At the DFT (PBEsol) level, off-center substitutional O at the Pt site in PtAl₂ (space group Fm3̄m) (remark: not checked against measurements) shows a formation energy above that of the most favorable O site, at the Pt-rich extreme where the formation energy of a native defect falls to zero of 0.00 eV, a formation energy above that of the most favorable O site, at the Al-rich extreme where the formation energy of a native defect falls to zero of 0.00 eV and a defect formation energy relative to the lowest-energy O site, with chemical potentials halfway between their extremes of 0.00 eV.
At the RPBE level, the oxygen interstitial in Re₂Al (space group I4/mmm) (remark: not checked against measurements) shows a formation energy above that of the most favorable O site, at the Re-rich extreme where the formation energy of a native defect falls to zero of 0.00 eV, a formation energy above that of the most favorable O site, at the Al-rich extreme where the formation energy of a native defect falls to zero of 0.00 eV and a defect formation energy relative to the lowest-energy O site, with chemical potentials halfway between their extremes of 0.00 eV.
According to RPBE, off-center substitutional O at the Al site in Ni₂Al₃ (space group P3̄m1) (aluminum site, Wyckoff 1a) (remark: not checked against measurements) has a formation energy above that of the most favorable O site, at the Ni-rich extreme where the formation energy of a native defect falls to zero of 2.79 eV, a formation energy above that of the most favorable O site, at the Al-rich extreme where the formation energy of a native defect falls to zero of 4.28 eV and a defect formation energy relative to the lowest-energy O site, with chemical potentials halfway between their extremes of 3.54 eV.
According to DFT (r2SCAN), the oxygen interstitial in Rh (space group Fm3̄m) (remark: not checked against measurements; may not be converged with the cell's size) has a formation energy relative to the most stable O site of 0.00 eV.
According to DFT (PBEsol), off-center substitutional O at the Ta site in TaSi₂ (space group P6₂22) (remark: not checked against measurements) has a formation energy above that of the most favorable O site, at the Ta-rich extreme where the formation energy of a native defect falls to zero of 3.08 eV, a formation energy above that of the most favorable O site, at the Si-rich extreme where the formation energy of a native defect falls to zero of 0.00 eV and a defect formation energy relative to the lowest-energy O site, with chemical potentials halfway between their extremes of 0.32 eV.
At the RPBE level, off-center substitutional O at the Ni site in Ni₅Al₃ (space group Cmmm) (Ni(4e) site, setting with a < b) (remark: not checked against measurements) shows a formation energy above that of the most favorable O site, at the Ni-rich extreme where the formation energy of a native defect falls to zero of 0.40 eV, a formation energy above that of the most favorable O site, at the Al-rich extreme where the formation energy of a native defect falls to zero of 0.40 eV and a defect formation energy relative to the lowest-energy O site, with chemical potentials halfway between their extremes of 0.40 eV.
At the DFT (r2SCAN) level, off-center O on Mo's site in Mo3Al (space group Pm-3n) (remark: not checked against measurements) shows a formation energy above that of the most favorable O site, at the Mo-rich extreme where the formation energy of a native defect falls to zero of 1.50 eV, a formation energy above that of the most favorable O site, at the Al-rich extreme where the formation energy of a native defect falls to zero of 0.81 eV and a defect formation energy relative to the lowest-energy O site, with chemical potentials halfway between their extremes of 1.16 eV.
According to DFT (PBEsol), the oxygen interstitial in Al₃V (space group I4/mmm) (D0_22 structure) (remark: not checked against measurements) has a formation energy above that of the most favorable O site, at the Al-rich extreme where the formation energy of a native defect falls to zero of 1.64 eV, a formation energy above that of the most favorable O site, at the V-rich extreme where the formation energy of a native defect falls to zero of 0.00 eV and a defect formation energy relative to the lowest-energy O site, with chemical potentials halfway between their extremes of 0.52 eV.